Calculated properties

PBEsol run on Pb2CdBr6, atomically thin sheet (remark: doubtful: the cell and its end members may not have kept one structure) finished: E_mix (reference: PbBr2 and CdBr2 sheets of the same type) = 5.775 meV/atom